Simulation summary

Calculations on Ra3Ge2B6O16 [P-1] with r²SCAN yield an average Ra Bader charge of 1.71 e, an average Ge Bader charge of 2.49 e, an average B Bader charge of 2.43 e and an average O Bader charge of -1.54 e.